{"compound": "Hg2O4SrZn", "space_group": "P2/m", "method": "PBEsol", "energy of mixing from HgZnO2 and HgSrO2 in the R-3m structure [meV/atom]": 73.68}
{"compound": "K2Se5", "space_group": "C2/m", "system": "neutral selenium vacancy (4-fold site), 28-atom supercell, K-rich conditions", "method": "PBEsol", "defect formation energy [eV]": 0.30}
{"compound": "Cu7Ni3", "space_group": "C2/m", "system": "(110) face, film thickness 10.2 Å", "method": "HSE06", "calculated band gap [eV]": 0.00}
{"compound": "O2Zr", "system": "slab cut parallel to the (110) plane, around 7 angstroms thick, outermost zirconium swapped out for hafnium", "method": "PBEsol", "electron affinity [eV]": 2.59}
{"compound": "MgPt2Si2", "space_group": "C2/m", "system": "(010) face, film thickness 3.4 Å", "method": "MACE-MPA-0 (machine-learned potential)", "surface energy [J/m²]": 1.68}
{"compound": "Bi8Pd3Pt", "space_group": "R-3", "system": "(0001) face, film thickness 7.8 Å", "method": "HISS", "remark": "doubtful: it includes the strain energy of another functional's geometry", "surface energy [J/m²]": 0.68}
{"compound": "CaN2Ti", "space_group": "Pmmn", "system": "(100) face, film thickness 9.0 Å", "method": "optB88-vdW", "electron affinity [eV]": 2.56}
{"compound": "CrIr3", "space_group": "Pm-3m", "system": "Nb substituting for Ir, 16.7% Nb", "method": "PBEsol+DMFT", "largest lasting moment of a d shell in the paramagnet [μB]": 1.106, "largest instantaneous moment of a d shell [μB]": 2.301}